Q: What does PBE give for the (001) face of C54-titanium disilicide (d_slab = 10.6 Å) (remark: doubtful: it includes the strain energy of another functional's geometry)?
A: The surface energy is 1.88 J/m2.